compound, space group, system, theory, electron affinity [eV]
ScInGa2O6, P-3m1, "(10-10) surface, film 11.5 angstroms in thickness", DFT-PBEsol, 4.54